DFT results

Crystal & Symmetry & Case & Method & Remark & Result & lab value \\
\hline
Co4 Cu1 Ni3 & P2/m & -2% axial strain in the [010] direction & SevenNet-l3i5 (machine-learned potential) & - & energy relative to the unstrained cell 3.984 meV/atom; uniaxial stress, positive in tension -6.001 GPa & - \\
As1 Ir1 Te1 & Pca2_1 & -2.25% axial strain in the [010] direction & HSE06 & - & lattice constant a 6.190 Å; lattice constant b 6.035 Å; lattice constant c 6.192 Å; density 11.34 g/cm³; mean distance to the nearest neighbour 2.505 Å; shortest distance from Te to its first shell of neighbours 2.586 Å & unstrained As1 Ir1 Te1 (pyrite type, Pa-3): density 11.19 g/cm³ (298 K, X-ray density) \\
InNi7O12 & Im-3 & - & CHGNet 0.3.0 (machine-learned potential) & - & lowest optical phonon at the zone centre (negative if imaginary) -110.9 cm⁻¹ & - \\
Np1 Sb1 Te1 & P4/nmm & - & HSE03 & - & calculated band gap 0.00 eV & - \\
Co3 Cu5 Pt4 & P3m1 & +0.75% axial strain in the [11-20] direction & HSE06 & - & magnetic moment 0.56 μB/atom & - \\
Ir1 Ru5 Ta1 Ti1 & Pmm2 & lattice fixed to that of TiTaIrCo5 & r²SCAN & - & density of states within about 0.2 eV of the Fermi level 0.873 states/eV per atom; shear modulus (Hill average) 231.0 GPa; Young's modulus (Hill average) 614.5 GPa; Poisson's ratio (Hill average) 0.330; longitudinal speed of sound in a polycrystal 7.529 km/s; transverse speed of sound in a polycrystal 3.793 km/s & - \\
Al3 As7 B2 In2 & R3m & ε_biax = -3% in the (0001) plane, all other strains zero & HSE06 & - & calculated band gap 0.22 eV & - \\
Sr2SH2 & P-3m1 & +6.75% shear strain between [1-100] and [0001] & HSE06+BSE & - & binding energy of the lowest direct exciton 0.673 eV; energy of the lowest bright exciton 3.254 eV; onset of strong absorption (10 per μm) 3.195 eV; reflectance at 589 nm 15.10 %; refractive index at 589 nm 2.271 & - \\
Cu2 Sn2 Y1 & P4/nmm & +1% (001) biaxial strain & r²SCAN & - & volume 20.4 Å³/atom & - \\
CrNi6Sb & P4/mmm & - & PBEsol & - & formation energy -0.08 eV/atom & - \\
Ag2 Te3 & Fdd2 & - & HSE06 & - & calculated band gap 0.50 eV & - \\
η-UO3 & - & - & HSE06 & - & calculated band gap 3.79 eV & UO3 (phase not stated): band gap 2.3 eV \\
CaFe4Sb12 & Im-3 & - & PBEsol & - & formation energy -0.22 eV/atom & - \\
ordered CaIn3Si0.5Ge0.5 & Amm2 & - & r²SCAN & - & mean distance to the nearest neighbour 2.863 Å; lattice constant a 6.967 Å; lattice constant b 6.852 Å; lattice constant c 11.08 Å; mean distance from the In site to its first shell of neighbours 2.855 Å & - \\
Hf4SnS8Te2 & P3m1 & - & rVV10 & - & formation energy -1.29 eV/atom & - \\
KHg2Cl5 & Immm & - & HSE06 & doubtful: it includes the strain energy of another functional's geometry & formation energy -0.91 eV/atom & - \\